{"formula": "3C-SiC (F-43m) with Bi on 6.25% of the Si sites (3.0×10²¹ cm⁻³)", "case": "periodic array of neutral dopants, at the undoped r2SCAN lattice, no spin-orbit coupling", "xc": "r2SCAN", "remark": "not checked against measurements", "Fermi energy measured from the bottom of the conduction band for rigid filling of the undoped host bands with as many electrons [eV]": 0.960, "N(EF) of the undoped host with rigid bands filled to the same electron concentration [per eV per cm³]": 5.6e+21}
{"formula": "isolated slab of 4 cation layers cleaved from bulk rutile TiO2 (P42/mnm) along the (110) plane", "case": "unpassivated", "xc": "HSE06 on r2SCAN+rVV10 geometries", "remark": "not checked against measurements; these methods wrongly put other TiO2 phases below rutile", "energy relative to bulk rutile (P42/mnm) [meV per cation]": 142.5}
{"formula": "the reaction Mo((CH3)3CN)2* → Mo((CH3)3CN)* + (CH3)3CN* on Mo(321)", "xc": "rev-vdW-DF2", "remark": "this method puts whole depositions too far uphill", "surface reaction energy ΔE, each adsorbate in its own cell [eV]": -0.02}
{"formula": "amorphous InGaZnO4 of low density (5.24 g/cm³)", "case": "In atom (with a share of the trapped electrons; neighbours O at 2.13, 2.22 and 2.32 Å; nearest metal Zn at 2.65 Å; 1.7 Å from the defect) at an O vacancy (charge 0; the missing O was bonded to 1 In and 2 Zn; nearest metals In at 1.7 Å, Zn at 1.7 Å, Zn at 2.9 Å, Ga at 3.1 Å and Ga at 3.3 Å)", "xc": "r2SCAN", "remark": "a learned potential made the glass", "excess s-electron population in the atomic sphere over that of the same atom in the absence of the defect": 0.21}
{"formula": "NiSi3Y", "sg": "No. 65", "case": "r2SCAN-relaxed structure, a < c < b", "xc": "LAK", "ρ₀λ product along a (constant mean free path approximation) [×10⁻¹⁶ Ω m²]": 14.9, "ρλ along the b axis at constant λ [×10⁻¹⁶ Ω m²]": 50.7, "product of bulk resistivity and electron mean free path for current along c, with constant mean free path [×10⁻¹⁶ Ω m²]": 16.1, "ρ·λ (constant-MFP model, with ρ taken as 3/Tr σ) [×10⁻¹⁶ Ω m²]": 20.2}
{"formula": "SiClBrI⁻ + F dissociation channel of electron attachment to an isolated SiFClBrI molecule", "xc": "B2GP-PLYP-D3(BJ)//ωB97X-D3(BJ)", "remark": "not checked against measurements", "thermodynamic energy threshold E_thr at 0 K [eV]": 3.25}
{"formula": "Al(CH3) on Ru(0001)", "xc": "optB88-vdW//rev-vdW-DF2", "remark": "the same calculation in rev-vdW-DF2 missed its lab check", "reaction energy of formation from solid aluminum, gaseous CH4 and gaseous H2 [eV]": -1.13}
{"formula": "fluorinated bixbyite In2O3(111), with 10.1 F per nm²", "case": "band of the In-F stretch of F bonded to In (one mode per cell), 1.8 nm² cell", "xc": "PBEsol", "remark": "not checked against measurements; one of several forms of this termination; noisy force constants; rough, from few k-points", "sum of the two in-plane components of the infrared intensity per cell [km/mol]": 22}
{"formula": "the aqueous oxidation of the Ge-Si bond of Ge(SiH3)(OH)2-SiH3 (a cluster model of SiGe) by H2O2", "case": "4 further explicit waters, etchant at 1 mol/L, multistep oxidation", "xc": "ωB97M-V/SMD//B3LYP-D4", "remark": "this method missed its lab check; in ωB97M-V/SMD it lies below a neighboring minimum, so is no barrier from that side", "ΔG_TS1 vs. isolated reactants (Si–O bond making plus 2 H transfers, T = 25 °C) [kJ mol⁻¹]": 73.3}
{"formula": "brookite TiO2 with 1 Al for Ti and 1 Ta for Ti in 8 formula units", "case": "stress-free P1 structure, lowest-energy arrangement identified", "xc": "r2SCAN+rVV10", "remark": "not checked against measurements; the brookite cell's phonons weren't tested", "lattice constant along the shortest axis [Å]": 5.127, "second-longest lattice constant [Å]": 5.434, "largest lattice constant [Å]": 9.165, "cell volume per formula unit [Å^3]": 31.92, "largest displacement magnitude u_max from ideal positions [Å]": 0.14}
{"formula": "BF3 in solid form", "case": "molecular solid, P-1, 8 f.u. per primitive cell", "xc": "rev-vdW-DF2", "remark": "this method missed its lab check on differences between like compounds; this functional's sublimation energies depend on the pseudopotentials", "electronic sublimation energy (no vibrational corrections) [kJ mol⁻¹]": 26.8, "solid-to-gas enthalpy change at 298 K [kJ mol⁻¹]": 22.1, "E_coh (relative to isolated molecules at the in-crystal geometry) [kJ mol⁻¹]": 26.9, "molecular relaxation energy (gas-phase minimum minus isolated molecule at its crystal geometry) [kJ mol⁻¹]": -0.2}
{"formula": "hafnium orthosilicate", "sg": "No. 141", "case": "B at the Si position (BSi), charge 0, spin 1/2, about Cs symmetry, nucleus: Hf with 8 O at 2.06 to 2.30 Å, 2.3 Å from the atom with the most spin", "xc": "HSE06", "remark": "the isotropic part lacks core polarization", "smallest-magnitude principal value of the ¹⁷⁷Hf hyperfine tensor [MHz]": -10.5, "¹⁷⁷Hf A-tensor eigenvalue of intermediate magnitude [MHz]": -10.5, "principal component of A(¹⁷⁷Hf) with the largest absolute value [MHz]": -12.6}
{"formula": "amorphous In-Ga-Zn-O (In:Ga:Zn = 5:1:3)", "case": "O atom (neighbours Ga at 1.90 Å (which has 5 O), Zn at 2.00 Å (4 O), In at 2.22 Å (5 O), In at 2.30 Å (5 O)), quenched structure 3, no defects, broadening of 1 eV, energy axis shifted so the ZnO peak matches experiment", "xc": "LAK with a full core hole on r2SCAN geometries", "remark": "such values missed their lab check; a learned potential made the glass", "O K-edge XANES onset energy at σ = 0.25 Mb [eV]": 532.46, "O K-edge absorption centroid position in the 528–548 eV window [eV]": 538.17, "O K-edge XANES peak energy (peak 1 of 2) [eV]": 534.4, "energy of the 2nd of 2 peaks in the O K-edge XANES [eV]": 538.5}
{"formula": "gas-phase reaction HfCpCl3 + B(OH)(OSiH3)2 → Hf(OB(OSiH3)2)Cl3 + CpH", "case": "second reactant: a molecular model of boron's hydroxyl; surface modeled: silica", "xc": "ωB97M-V//ωB97X-D3(BJ)", "remark": "not checked against measurements; another of the model's groups binds in the highest saddle, which may lie too low; part of the path wasn't followed, so the barrier may be higher", "enthalpy of activation at 298 K (singlet pathway, from separated reactants) [kJ mol⁻¹]": 71.9}
{"formula": "hexagonal boron nitride", "case": "Ti at an interstitial site (Ti(i))", "xc": "r2SCAN+rVV10 with HSE06 band edges", "remark": "a lower state may be missing; such peaks were too low in GaN", "Eem (radiative h⁺ capture, initial charge 0) [eV]": 3.40}
{"formula": "clean W(110)", "case": "reaction [C2H5O]* + HfCl4 → Cl* + [C2H5O]HfCl3 at a full inhibitor layer of ethanol (bound by EtOH → C2H5O* + ½ H2; 6.7 per nm²), lateral cell area 1.48 nm², under 10 Pa of gas", "xc": "transition-state theory on r2SCAN+rVV10", "remark": "not checked against measurements; a higher saddle may lie on the way; a lower path may exist; an unconfirmed saddle; the separated products may be too high; with estimated vibrations", "log10 of the net rate per site in s⁻¹ at 150 °C, for this reaction in the absence of competing ones": -18.6, "log10 of the net rate per site in s⁻¹ at 250 °C, for this reaction in the absence of competing ones": -15.3, "log10 of the net rate per site in s⁻¹ at 350 °C, for this reaction in the absence of competing ones": -12.9}
{"formula": "gas-phase reaction SbH2(SiH3) → SbH2 + SiH3", "xc": "a collision-limit estimate on CCSD(T)//PBE0-D3(BJ)", "remark": "not checked against measurements", "common logarithm of an upper bound on the high-pressure-limit rate constant in s⁻¹ at 200 °C": -9.1, "common logarithm of an upper bound on the high-pressure-limit rate constant in s⁻¹ at 300 °C": -4.5, "common logarithm of an upper bound on the high-pressure-limit rate constant in s⁻¹ at 400 °C": -1.3}
{"formula": "hydroxylated monoclinic HfO2(-111) surface (2.3 terminal OH/nm², 2.3 bridging OH/nm²)", "case": "O atom (bonded to C and Si, and to Hf of the surface) of intact adsorbed SiMe3(OMe), 0.76 nm⁻² coverage", "xc": "r2SCAN+rVV10", "remark": "at best metastable, as a reacted form is lower", "d_O-C [Å]": 1.45, "d_O-Si [Å]": 1.72, "bond length between adsorbate O and surface Hf [Å]": 2.32, "vertical distance above the highest heavy atom of the adsorbate-free surface [Å]": 0.7}
{"formula": "reaction Al(C2H5)* + H* → Al* + C2H6* on Al-terminated θ-CuAl2(001)", "xc": "rev-vdW-DF2", "remark": "this method missed its lab check; a lower minimum lies just before the saddle", "activation energy Ea (reference: reactants adsorbed separately) [eV]": 1.33}
{"formula": "H:Si0.5Ge0.5(100)-(2×1) with both atoms of every dimer singly H-terminated", "case": "O atom (in O2; bonded to O, and to Ge of the surface) of reacted O3 (split into O (on Si) and O2 (on Ge and Si)), 0.82 nm⁻² coverage", "xc": "r2SCAN ΔSCF on r2SCAN+rVV10 geometries", "remark": "one random arrangement of the alloy; other products may be lower; less sure, as electrons probably drifted into a level that the hole pulls down", "O 1s XPS binding energy referred to the vacuum level of the surface before adsorption and calibrated to a single measured peak [eV]": 536.66}
{"formula": "epsilon-Cu3Sn", "sg": "Pmmn", "case": "r2SCAN structure, axes a < c < b", "xc": "HSE06", "ρ₀λ product along a (constant mean free path approximation) [×10⁻¹⁶ Ω m²]": 9.60, "ρλ along the b axis at constant λ [×10⁻¹⁶ Ω m²]": 9.74, "product of bulk resistivity and electron mean free path for current along c, with constant mean free path [×10⁻¹⁶ Ω m²]": 10.6, "ρ·λ (constant-MFP model, with ρ taken as 3/Tr σ) [×10⁻¹⁶ Ω m²]": 9.95}
{"formula": "Heusler LuCu2In", "sg": "Fm-3m", "xc": "r2SCAN", "remark": "not checked against measurements", "resistivity–mean free path product, constant-λ approximation [×10⁻¹⁶ Ω m²]": 13.7}
{"formula": "Si(100)-(2×1), with one H on each dimer atom", "case": "Mo(C6H6)2 adsorbed, 1.18 nm² cell", "xc": "transition-state theory on optB88-vdW//r2SCAN+rVV10", "remark": "not checked against measurements; a structure isn't fully relaxed", "activation energy of non-dissociative desorption at 250 °C (Arrhenius) [eV]": 0.63, "log10(k_des/s⁻¹) for molecular desorption at 150 °C": 8.8, "log10(k_des/s⁻¹) for molecular desorption at 250 °C": 10.3, "log10(k_des/s⁻¹) for molecular desorption at 350 °C": 11.2, "log10(k_des/s⁻¹) for molecular desorption at 450 °C": 11.9}
{"formula": "one K adatom on free-standing monolayer h-BN with a Stone-Wales defect", "case": "binding site reached from above, in-plane periodic sheet, 72 atoms per cell excluding the adatom", "xc": "r2SCAN+rVV10", "remark": "the atom heals the defect", "ε_HOMO relative to E_vac on the atom's side [eV]": -2.57, "absolute LUMO level on the vacuum scale, atom side [eV]": -1.73}
{"formula": "F⁻-mediated splitting of GeH(GeH3)2-SiH3 (SiGe model cluster) at its Ge–Si bond under aqueous conditions", "case": "reactants plus 3 explicit H2O, etchant conc. 1 M, direct non-adduct route", "xc": "ωB97M-V/SMD//B3LYP-D4", "remark": "this method missed its lab check; the change with temperature is unreliable; ωB97M-V's barriers for Ge and SiGe are far above those from measured etch rates", "activation free energy at 80 °C (largest rise from the reactants or any earlier minimum) [kJ mol⁻¹]": 184.3, "log10(k_Eyring/s⁻¹) per bond at 80 °C with 1 mol/L etchant": -14.4}
{"formula": "single Ir adatom at a square-microfacet (A-type) step on the Rh(111) surface", "xc": "RPBE", "remark": "the same calculation in r2SCAN+rVV10 missed its lab check on barriers; the adatom is metastable, as it's lower once it enters or rearranges the surface", "hop barrier on the terrace at the top of the step [eV]": 0.235, "step-edge diffusion barrier (hopping along the step's foot) [eV]": 0.848, "activation energy for hopping down over the step edge, starting at the upper edge [eV]": 0.615, "Ehrlich-Schwoebel (ES) barrier, hopping mechanism, as descent saddle minus terrace saddle [eV]": 0.303, "Ea for step descent by exchange (initial state at the upper step edge) [eV]": 0.190, "Ehrlich–Schwöbel barrier via atomic exchange (saddle-point energy at the step minus that on the terrace) [eV]": -0.122}
{"formula": "extra gallium atom in H-free silicon oxycarbide glass containing 9% C", "case": "charge state +3, EF at midgap, averaged over the lowest-energy site of each cell", "xc": "PBEsol on r2SCAN geometries", "remark": "not checked against measurements; the glass is a bond-switching model", "E_sol vs. bulk Ga [eV]": 5.64, "solution energy referenced to the isolated Ga atom [eV]": 2.57}
{"formula": "the gas-phase silylation WOCl4 + SiHCl3 → WO(SiCl3)Cl3 + HCl", "xc": "PW6B95-D3(BJ)//ωB97X-D3(BJ)", "remark": "not checked against measurements", "ΔH of reaction at 298 K [kJ mol⁻¹]": 66.7}
{"formula": "tetragonal (P42/nmc) Hf0.5Zr0.5O2 with Sc on 3.12% of the cation sites and Ta on 3.12% of the cation sites", "case": "stress-free, one quasi-random Hf15Zr15ScTaO64 cell", "xc": "r2SCAN+rVV10", "Ta effective coordination number": 4.6, "mean Ta bond length [Å]": 1.952, "O effective coordination number": 3.3, "mean O bond length [Å]": 2.139}
{"formula": "bixbyite-type Y2O3(111) with 6.2 HCl per nm² adsorbed on the clean surface", "case": "periodic surface cell, 1.94 nm² in area", "xc": "r2SCAN+rVV10", "remark": "a rebuilt layer, which a real surface needn't reach", "valence band edge of the top half of the slab, referenced to the vacuum level [eV]": -7.08, "LUMO energy of the top half of the slab with respect to the vacuum level [eV]": -2.52}
{"formula": "gas-phase reaction Al2(C2H5)6 → 2 Al(C2H5)3", "xc": "RPBE//PBE0-D3(BJ)", "remark": "not checked against measurements", "298 K dissociation enthalpy [kJ mol⁻¹]": 5.3}
{"formula": "potassium–strontium neutral-atom pair in isolation", "case": "pair energy minus the sum of the isolated-atom energies, lowest state found", "xc": "scalar-relativistic CCSD(T)", "remark": "not checked against measurements", "two-body interaction energy at 0.4 Å separation [eV]": 2569.9, "two-body interaction energy at 0.45 Å separation [eV]": 1821.6, "two-body interaction energy at 0.5 Å separation [eV]": 1329.2, "two-body interaction energy at 0.6 Å separation [eV]": 772.4, "two-body interaction energy at 0.7 Å separation [eV]": 489.1, "two-body interaction energy at 0.8 Å separation [eV]": 322.6}